Calculated properties

TiMoCr4 in F-43m by DFT-r2SCAN => mean atoms-in-molecules (AIM) charge on Ti 1.37 e, mean atoms-in-molecules (AIM) charge on Mo -0.16 e, mean atoms-in-molecules (AIM) charge on Cr -0.30 e
Pt3P2S8 in P-3m1 by r2SCAN+rVV10 => mean atoms-in-molecules (AIM) charge on Pt 0.30 e, mean atoms-in-molecules (AIM) charge on P 1.59 e, mean atoms-in-molecules (AIM) charge on S -0.51 e
Pd6BiSb in P4/mmm by DFT-r2SCAN => mean atoms-in-molecules (AIM) charge on Pd -0.21 e, mean atoms-in-molecules (AIM) charge on Bi 0.65 e, mean atoms-in-molecules (AIM) charge on Sb 0.59 e
CuZn2AlS4 in I-42m by DFT-r2SCAN => mean atoms-in-molecules (AIM) charge on Cu 0.53 e, mean atoms-in-molecules (AIM) charge on Zn 0.96 e, mean atoms-in-molecules (AIM) charge on Al 2.34 e, mean atoms-in-molecules (AIM) charge on S -1.20 e
Ac2O2(CN2) in P-3m1 by DFT-r2SCAN => mean atoms-in-molecules (AIM) charge on Ac 2.26 e, mean atoms-in-molecules (AIM) charge on C 1.69 e, mean atoms-in-molecules (AIM) charge on O -1.45 e, mean atoms-in-molecules (AIM) charge on N -1.65 e
Sr3MgRu2O9 in P-3m1 by DFT-r2SCAN => mean atoms-in-molecules (AIM) charge on Sr 1.64 e, mean atoms-in-molecules (AIM) charge on Mg 1.77 e, mean atoms-in-molecules (AIM) charge on Ru 2.12 e, mean atoms-in-molecules (AIM) charge on O -1.21 e
Nb5Rh6Cu in Immm by DFT-r2SCAN => mean atoms-in-molecules (AIM) charge on Nb 1.13 e, mean atoms-in-molecules (AIM) charge on Rh -0.94 e, mean atoms-in-molecules (AIM) charge on Cu -0.02 e
Sr2Pt6AlB in R-3m by DFT-r2SCAN => mean atoms-in-molecules (AIM) charge on Sr 1.42 e, mean atoms-in-molecules (AIM) charge on Pt -0.86 e, mean atoms-in-molecules (AIM) charge on Al 2.00 e, mean atoms-in-molecules (AIM) charge on B 0.29 e
Na2NiSeS in Cmc21 by DFT-r2SCAN => mean atoms-in-molecules (AIM) charge on Na 0.85 e, mean atoms-in-molecules (AIM) charge on Ni 0.34 e, mean atoms-in-molecules (AIM) charge on Se -0.97 e, mean atoms-in-molecules (AIM) charge on S -1.06 e
Cu3O2(SeO4) in Cmcm by r2SCAN+U => mean atoms-in-molecules (AIM) charge on Cu 1.23 e, mean atoms-in-molecules (AIM) charge on Se 2.96 e, mean atoms-in-molecules (AIM) charge on O -1.11 e
NiAuTe2 in R-3m by r2SCAN+rVV10 => mean atoms-in-molecules (AIM) charge on Ni 0.20 e, mean atoms-in-molecules (AIM) charge on Au -0.19 e, mean atoms-in-molecules (AIM) charge on Te 0.00 e
Zr2MnPd in P4/mmm by DFT-r2SCAN => mean atoms-in-molecules (AIM) charge on Zr 1.10 e, mean atoms-in-molecules (AIM) charge on Mn -0.80 e, mean atoms-in-molecules (AIM) charge on Pd -1.40 e